Computed values

| formula | symmetry | case | method | remark | result | experiment |
|---|---|---|---|---|---|---|
| ordered Ba1.5Sr0.5C3 | Cm, monoclinic | - | r2SCAN+rVV10 | - | compression modulus 56 GPa | - |
| Cu31O16 | R-3m, rhombohedral | - | r²SCAN | - | net spin moment 0.00 μ_B/atom | - |
| BaHgCd2ZnTe5 | P2_12_12_1, orthorhombic | - | r2SCAN+rVV10 | - | ΔE_f -0.72 eV/atom | - |
| HoWO4Cl | C2/m, monoclinic | - | r²SCAN | 4f levels left out | computed E_g 3.59 eV | - |
| V13S24 | R-3, rhombohedral | - | r²SCAN | - | ΔE_f -1.07 eV/atom | - |
| Fe3NiAl4 | P4/mmm | neutral Fe vacancy | r²SCAN | - | change in net spin moment caused by a single vacancy 2.31 Bohr magnetons | - |
| Ti6CO2 | P-31m, trigonal | - | r²SCAN | - | shear modulus of elasticity 80 GPa; Young's modulus of elasticity 212 GPa | - |
| Tl7RuP8O16F16 | C2/m | - | r2SCAN+rVV10 | - | volume 15.8 Å3/atom | - |
| La2Pb5Sn3 | Cmmm, orthorhombic | - | r²SCAN | - | volume 30.0 Å3/atom | - |
| AgMgGe22O46 | P2/m, monoclinic | - | r2SCANh | - | computed E_g 2.02 eV | - |
| Cu16CdGa15Se16S15At | P1, triclinic | - | r2SCANh | - | decomposition energy ΔE_d (compound minus competing phases) 24 meV atom⁻¹ | - |
| RbCaVO4 | P2_1/m, monoclinic | - | r²SCAN | - | computed minimum direct energy gap 4.44 eV | - |
| Zn3Ta4O13 | P-1, triclinic | - | r²SCAN | - | crystallographic density D_x 8.14 g/cc; decomposition energy ΔE_d (compound minus competing phases) 34 meV atom⁻¹; cohesive energy of the solid 6.30 eV/atom | - |
| Ni2Cu2Zn3Ge | P4/mmm, tetragonal | - | HSE06 | - | computed E_g 0.00 eV | - |
| AlSF | P-6m2, hexagonal | - | r²SCAN | - | crystallographic density D_x 2.57 g/cc; decomposition energy ΔE_d (compound minus competing phases) 231 meV atom⁻¹; cohesive energy of the solid 4.65 eV/atom | - |
| HfCd | P4/nmm | - | r²SCAN | - | crystallographic density D_x 11.34 g/cc; decomposition energy ΔE_d (compound minus competing phases) -13 meV atom⁻¹; cohesive energy of the solid 3.81 eV/atom; DOS at E_F 0.50 per eV per atom | - |
| Cd2Al2O5(010) surface | Cc, monoclinic | - | r²SCAN | - | surface energy 1.27 J/m2 | - |
| Zr2AuN(150) surface | Cmcm, orthorhombic | - | r²SCAN | - | surface energy 1.65 J/m2 | - |
| InSi18As6 | P-31m, trigonal | - | r²SCAN | - | volume 22.9 Å3/atom | - |
| BiPtI | P4/nmm | - | r2SCAN+rVV10 | - | compression modulus 39 GPa | - |
| Hf4MoTe4(110) surface | I4/m, tetragonal | slab: large | r²SCAN | - | N adsorption energy (r2SCAN) -0.55 eV | - |
| Rb2CO3 | P2_1/c, monoclinic | - | r2SCAN+rVV10 | - | ΔE_f -1.93 eV/atom | formation enthalpy -269.6 kcal/mol (298 K) |
| Ca2Au9Zn2Sn | C222, orthorhombic | neutral Ca vacancy | r²SCAN | - | change in net spin moment caused by a single vacancy 0.00 Bohr magnetons | - |
| CuAl3Si2O10 | Pca21 | - | r²SCAN | - | site magnetic moment (max.) 1.08 Bohr magnetons; volume magnetization μ_0M 0.00 T; energy of the lowest non-ferromagnetic order relative to the ferromagnetic state -25 meV per magnetic atom | - |
| TaPt3 | Pm-3m, cubic | - | r²SCAN | - | compression modulus 283 GPa | - |
| Ca4BiO6 | R3, rhombohedral | - | r2SCAN+rVV10 | - | compression modulus 66 GPa | - |
| Mn11NiP23N | P1, triclinic | - | r²SCAN | - | crystallographic density D_x 4.75 g/cc; decomposition energy ΔE_d (compound minus competing phases) 100 meV atom⁻¹; cohesive energy of the solid 3.77 eV/atom; DOS at E_F 0.21 per eV per atom | - |
| SrPt3Al2(20-21) surface | P6/mmm, hexagonal | alternate slab termination | r²SCAN | - | surface energy 1.41 J/m2 | - |
| MgAu2HfO4 | P2/m, monoclinic | - | r²SCAN | - | net spin moment 0.00 μ_B/atom | - |
| Pt4ZnGa4Si3 | R3m, rhombohedral | - | r²SCAN | - | net spin moment 0.00 μ_B/atom | - |
| Mg2Cu3Ga(20-25) surface | R-3m, rhombohedral | - | r²SCAN | - | surface energy 1.46 J/m2 | - |
| Y2Mn3Al9 | Cmcm, orthorhombic | - | r²SCAN | - | compression modulus 93 GPa | - |